Computed values

Ni4Rh4Cu (I4/mmm) was studied in DFT-r2SCAN, where its principal EFG component Vzz at the Cu site equals -0.71 ×10²¹ V/m², its Cu-site field-gradient asymmetry parameter equals 0.00, its modulus of the copper nuclear quadrupole coupling e²Qq/h equals 3.80 MHz and its position of the highest-frequency peak in the copper NQR spectrum equals 1.90 MHz. rubidium pentafluoroantimonate (Cmcm) was studied in DFT-r2SCAN, where its average electron effective mass equals 1.10 m_0. Within r²SCAN+rVV10, Cs6HBr2Cl3 (C2/m) is found to have a formation enthalpy of -1.86 eV per atom. Within DFT-r2SCAN, PrNiIn (P-62m) is found to have a R(450 nm) of 53 %, a R(550 nm) of 56 %, a R(633 nm) of 58 % and a R(650 nm) of 57 %. Within DFT-r2SCAN, Hf2Ni6Al (P-3m1) is found to have a L* value of 82, a CIELAB a* of -1, a CIE b* of 2 and a C* value in CIELAB color space of 2. C15H7N3S2 (P21/m) was studied in r²SCAN+rVV10 shifted to the HSE06 gap, where its static refractive index n(0) equals 2.01, its ε∞ equals 4.05, its refractive index n (λ = 589 nm) equals 2.36, its birefringence Δn at long wavelengths equals 0.615, its birefringence at 589 nm equals 1.349 and its direct optical absorption onset E_onset at 1 μm⁻¹ equals 2.45 eV. ZrNiZnIn (F-43m) was studied in DFT-r2SCAN (remark: metallic, and in good metals electrons carry most of the heat), where its B/G ratio equals 2.68, its speed of sound (longitudinal) equals 4.81 km/s, its shear-wave speed cs equals 2.40 km/s, its mean sound speed equals 2.69 km/s, its characteristic Debye temperature Θ equals 315 K and its κph,min equals 0.83 W/m-K. Within DFT-r2SCAN, IrZn6 (Cmmm) is found to have a product of resistivity and electron mean free path along the least favourable axis of 17.7 ×10⁻¹⁶ Ω m².